Calculated properties

F out-diffusion at Si-terminated TaSi$_{2}$(10$\bar{1}$2), most weakly bound atom of a 9.8 atoms/nm² F adlayer (10 per cell), the rest remaining adsorbed, from its most stable site at a depth of 2.15–4.3 Å to its most stable subsurface site within 2.15 Å of the surface
functional: BEEF-vdW on rescaled rev-vdW-DF2 geometries
remark: not checked against measurements; the layer reconstructs the surface, and other reconstructions may be lower; metastable, as a structure with a displaced host atom lies lower; the saddle leads to a state with a displaced host atom; not the effective barrier, as the route passes a lower minimum that would trap the atom
saddle-point energy relative to the initial site, ZPE not included: 0.71 eV

inward diffusion of C at the Al-terminated NiAl(100) surface, 1.5 C atoms/nm², from its most stable site up to 2.15 Å deep to that 2.15 to 4.3 Å deep
functional: RPBE on rescaled rev-vdW-DF2 geometries
remark: not checked against measurements; a host atom moved far off its site; metastable, as a structure with a displaced host atom lies lower; not the effective barrier, as the route passes a lower minimum that would trap the atom
saddle-point energy relative to the initial site, ZPE not included: 0.66 eV

inward diffusion of O at the Mo/Si-terminated tetragonal MoSi$_{2}$(110) surface, 9.3 oxygen adatoms per square nanometer (5 per cell), all left on the surface but the most weakly bound, which moves from its best buried site no deeper than 2.15 Å to its best site 2.15 to 4.3 Å deep
functional: r2SCAN+rVV10 on rescaled rev-vdW-DF2 geometries
remark: not checked against measurements; metastable, as a structure with a displaced host atom lies lower; the saddle leads to a state with a displaced host atom; not the effective barrier, as the route passes a lower minimum that would trap the atom
saddle-point energy relative to the initial site, ZPE not included: 2.88 eV

B migration toward the interior of NiSi at its Ni/Si-terminated (010) facet, with b < a < c, B loading of 1.7 atoms/nm², from the most stable site in the first 2.15 Å beneath the surface to the most stable site 2.15–4.3 Å beneath it
functional: r2SCAN+rVV10 on rescaled rev-vdW-DF2 geometries
remark: not checked against measurements; a host atom moved far off its site; metastable, as a structure with a displaced host atom lies over 1 eV lower; the saddle leads to a state with a displaced host atom; not the effective barrier, as the route passes a lower minimum that would trap the atom
saddle-point energy relative to the initial site, ZPE not included: 0.68 eV

F diffusing inward at the Si-terminated C49-TiSi$_{2}$(021) surface, axes a < c < b, the most weakly bound atom of an adsorbed layer of 9.8 F atoms/nm² (8 per cell), with the others left on the surface, from its most stable site up to 2.37 Å deep to that 2.37 to 4.73 Å deep
functional: rev-vdW-DF2
remark: not checked against measurements; the real surface would probably be partly covered by its own adatoms; a host atom moved far off its site; metastable, as a structure with a displaced host atom lies lower; the saddle leads to a state with a displaced host atom; not the effective barrier, as the route passes a lower minimum that would trap the atom
saddle-point energy relative to the initial site, ZPE not included: 0.37 eV

outward migration of silicon at Ir(111), 1.7 Si·nm⁻², most stable 2.15–4.3 Å subsurface site → most stable surface site
functional: RPBE on rescaled rev-vdW-DF2 geometries
remark: not checked against measurements; metastable, as a structure with a displaced host atom lies over 1 eV lower; the saddle leads to a state with a displaced host atom; not the effective barrier, as the route passes a lower minimum that would trap the atom
saddle-point energy relative to the initial site, ZPE not included: 0.03 eV